DFT results

| crystal | space group | functional | photon energy hν at the 1 per micron onset of direct absorption [eV] | calculated absorption threshold measured from the band-gap energy [eV] | photon energy hν at the 10 per micron onset of direct absorption [eV] | α at 589 nm (direct transitions only) [per μm] | ideal solar cell efficiency for a 0.5 μm thick absorber with direct absorption only [%] |
|---|---|---|---|---|---|---|---|
| In2Zr3OF12 | R-3m, no. 166 | r2SCAN shifted to the HSE06 gap | 4.45 | 0.16 | 5.31 | 0.00 | 0.0 |
| RbInThCl6 | P-31c | r2SCAN+rVV10 shifted to the HSE06 gap | 4.23 | 0.04 | 4.64 | 0.00 | 0.0 |
| SiO2 | R-3, no. 148 | r2SCAN shifted to the HSE06 gap | 9.11 | 1.67 | 9.58 | 0.00 | 0.0 |
| Mg2TiSiN4 | Pmn21, no. 31 | r2SCAN shifted to the HSE06 gap | 4.55 | 0.54 | 4.97 | 0.00 | 0.0 |
| γ-MnS | - | r2SCAN shifted to the HSE06 gap | 4.10 | 0.17 | 4.21 | 0.00 | 0.0 |
| InAlF4 | I4/mcm, no. 140 | r2SCAN shifted to the HSE06 gap | 4.05 | 0.32 | 4.10 | 0.00 | 0.0 |
| CaMnO2 | P4/mmm, no. 123 | r2SCAN+U shifted to the HSE06 gap | 4.29 | 0.57 | 5.00 | 0.00 | 0.0 |
| C16H16O5 | P21, no. 4 | r2SCAN+rVV10 shifted to the HSE06 gap | 4.11 | 0.04 | 4.12 | 0.00 | 0.0 |